Computed values

With hybrid DFT (HSE06), we obtain for a Hg substitutional on Au in Au₃In₄ (space group I4̄3d) (1 in 12) (remark: doubtful: it includes the strain energy of another functional's geometry) a substitutional energy of 0.47 eV. Calculations on a Sn substitutional on Ge (next to 2 Ge, 2 Ni and 4 Pd) in Pd₃NiGe₄ (space group Pm) (1 in 16) with r²SCAN+SOC (remark: doubtful: it includes the strain energy of another functional's geometry) yield a substitutional energy of 0.11 eV. Calculations on a S substitutional on Se (site 1 of 2) in Sc₅SbSe₄ (space group C2/m) (1 in 12) with DFT (r2SCAN) yield a length of lattice vector a of 6.794 Å, a unit-cell edge length b of 19.57 Å, a c lattice constant of 3.908 Å, an average distance from the dopant site to its 6 nearest neighbors of 2.589 Å and a relative change in volume per atom of -0.713 %. With hybrid DFT (HSE06), we obtain for a neutral F vacancy (site 3 of 3) in CsSc₂F₇ (space group Cmmm) (30-atom cell) a total spin magnetic moment of the cell of 1 μB.